Calculated properties

Within MACE-MPA-0 (machine-learned potential), the neutral Ge vacancy (VGe) in WGeSi (space group I4mm) (27-atom cell, μ_i = μ_i(pure element)) is found to have a formation enthalpy of 1.41 eV.